| compound | symmetry | functional | mean density of states in a window of roughly ±0.2 eV centred on EF [states/eV per atom] |
|---|---|---|---|
| ZrCo2 | Fd-3m | optPBE-vdW | 1.302 |